DFT results

- Al4AsP2Sb (Cm), (010)-oriented surface, slab thickness = 8.1 Å: DFT (PBE) average nearest-neighbour interatomic distance 2.409 angstrom, slab thickness d between the centres of the outermost atoms 7.238 angstrom, minimum atomic pair distance r_min 2.339 angstrom
- LaNbO8Si2 (I-4m2), (100)-oriented surface, slab thickness = 6.9 Å: DFT (PBEsol) average nearest-neighbour interatomic distance 1.730 angstrom, slab thickness d between the centres of the outermost atoms 5.991 angstrom, minimum atomic pair distance r_min 1.581 angstrom
- OSSn (P213), (001)-oriented surface, slab thickness = 5.7 Å: DFT (PBEsol) average nearest-neighbour interatomic distance 2.166 angstrom, slab thickness d between the centres of the outermost atoms 4.898 angstrom, minimum atomic pair distance r_min 2.057 angstrom
- titanium disilicide (TiSi2), (010)-oriented film, thickness ~10 Å, Ge replacing the outermost Si atoms: DFT (PBE) average nearest-neighbour interatomic distance 2.534 angstrom, separation of the outermost nuclei along the surface normal 9.693 angstrom, substituent–host NN distance in the slab 2.571 angstrom
- thorium oxyselenide (ThOSe) (P4/nmm), (100)-oriented surface, slab thickness = 4.0 Å: r2SCAN meta-GGA average nearest-neighbour interatomic distance 2.536 angstrom, slab thickness d between the centres of the outermost atoms 3.230 angstrom, minimum atomic pair distance r_min 2.324 angstrom
- RhCo (R-3m), (10-10) surface, 4.6 Å film: DFT (PBE) average nearest-neighbour interatomic distance 2.457 angstrom, slab thickness d between the centres of the outermost atoms 3.445 angstrom, minimum atomic pair distance r_min 2.401 angstrom
- ruthenium (Ru), (10-10)-oriented surface, slab thickness = 9.3 Å: DFT (PBEsol) average nearest-neighbour interatomic distance 2.594 angstrom, slab thickness d between the centres of the outermost atoms 7.522 angstrom, minimum atomic pair distance r_min 2.577 angstrom
- eta-AuSn4 (Ccce), (001)-oriented surface, slab thickness = 13.3 Å: DFT (PBE) average nearest-neighbour interatomic distance 2.841 angstrom, slab thickness d between the centres of the outermost atoms 12.26 angstrom, minimum atomic pair distance r_min 2.758 angstrom
- MgO3Zn2 (P3m1), (11-20)-oriented surface, slab thickness = 6.5 Å: DFT (PBEsol) average nearest-neighbour interatomic distance 1.901 angstrom, slab thickness d between the centres of the outermost atoms 4.879 angstrom, minimum atomic pair distance r_min 1.847 angstrom
- ordered Hf0.5Ti0.5N (P-3m1), (10-10)-oriented surface, slab thickness = 8.0 Å: DFT (PBE) average nearest-neighbour interatomic distance 2.145 angstrom, slab thickness d between the centres of the outermost atoms 6.556 angstrom, minimum atomic pair distance r_min 2.078 angstrom
- AgClLi3P (R3m), (11-20)-oriented surface, slab thickness = 10.6 Å: DFT (PBEsol) average nearest-neighbour interatomic distance 2.394 angstrom, slab thickness d between the centres of the outermost atoms 9.892 angstrom, minimum atomic pair distance r_min 2.318 angstrom
- 1T-TaS2 (P-3m1), sheet, 2 layers: PBE+D3(BJ) average nearest-neighbour interatomic distance 2.469 angstrom, separation of the outermost nuclei along the surface normal 8.901 angstrom, mean spacing of neighbouring layers 5.806 angstrom